## surface-fluorinated monoclinic HfO<sub>2</sub>(001) bearing 7.6 bridging fluorine atoms per square nanometer, surface F atom (bonded to 2 Hf; level with the surface's top heavy atom; one of 4 alike)
PBEsol ΔSCF on r2SCAN+rVV10 geometries results
remark: its lab check passed, but had no case like this; one of several forms of this termination; the surface is metastable, as it has a lower form
F 1s binding energy (referenced to the vacuum level, calibrated to one measured line): 690.87 eV

## amorphous Al<sub>2</sub>O<sub>3</sub> with a surface fluorine density of 7.2 nm⁻², F atom (bonded to 2 Al of the surface) of reacted NF3 (split into NO (with O from the slab, with no bond to the surface) and 3 × F (on Al)), coverage 0.90 per nm²
HSE06 ΔSCF on r2SCAN+rVV10 geometries results
remark: its lab check passed, but had no case like this; one small patch, and a learned potential made the glass; the surface is metastable, as it has a lower form; other products may be lower
F 1s core ionization energy (relative to the vacuum level of the surface with no adsorbate, calibrated using one experimental peak): 693.27 eV

## α-cristobalite SiO<sub>2</sub>(101) with 4.9 Q³ silanols/nm², F atom (in F4HW; bonded to W; accepting an H bond from O; one of 4 alike) of the adsorbed product of the step O-WF5* + Si2H6 → O-WHF4* + SiH2(SiH3)F (earlier: WF6 binds at O-H and loses F as HF), coverage 0.61 per nm²
PBEsol ΔSCF on r2SCAN+rVV10 geometries results
remark: its lab check passed, but had no case like this; the product may have lower forms; less sure, as electrons probably drifted into a level that the hole pulls down
F 1s core ionization energy (relative to the vacuum level of the surface with no adsorbate, calibrated using one experimental peak): 690.95 eV

## clean Ru(0001), F atom (bonded to 2 Ru of the surface) of reacted NF3 (split into N (on Ru) and 3 × F (on Ru)), coverage 0.99 per nm²
PBEsol ΔSCF on r2SCAN+rVV10 geometries results
remark: its lab check passed, but had no case like this; other products may be lower
F 1s binding energy (referenced to the Fermi level, calibrated to one measured line): 682.95 eV

## β-Si3N4(0001) with 6.0 NH2 and 6.0 NH per nm², F atom (bonded to Ti; one of 2 alike) of intact adsorbed TiF4, coverage 0.67 per nm²
PBEsol ΔSCF on r2SCAN+rVV10 geometries results
remark: its lab check passed, but had no case like this
F 1s core ionization energy (relative to the vacuum level of the surface with no adsorbate, calibrated using one experimental peak): 688.73 eV

## bare RuAl(110), F atom (bonded to Al and Ru of the surface) of reacted MoF6 (split into F5Mo (on Al and Ru) and F (on Al and Ru)), coverage 1.00 per nm²
RPBE ΔSCF on r2SCAN+rVV10 geometries results
remark: its lab check passed, but had no case like this; other products may be lower
F 1s binding energy (referenced to the Fermi level, calibrated to one measured line): 684.17 eV

## H-terminated Si(100)-(2×1) (one H per dimer atom), F atom (bonded to Ta; F-Ta 1.84 Å) of intact adsorbed TaF5, coverage 0.85 per nm²
HSE06 ΔSCF on r2SCAN+rVV10 geometries results
remark: its lab check passed, but had no case like this
F 1s core ionization energy (relative to the vacuum level of the surface with no adsorbate, calibrated using one experimental peak): 691.48 eV

## bare W(110), F atom (bonded to 2 W of the surface) of reacted SF6 (split into FS (on W) and 5 × F (on W)), coverage 0.88 per nm²
PBEsol ΔSCF on r2SCAN+rVV10 geometries results
remark: its lab check passed, but had no case like this; other products may be lower
F 1s binding energy (referenced to the Fermi level, calibrated to one measured line): 684.56 eV